Calculated properties

Q: What does DFT (PBEsol) give for YCo2Ge2 (space group I4/mmm)?
A: The DOS within ~0.2 eV of EF is 0.649 states/eV per atom.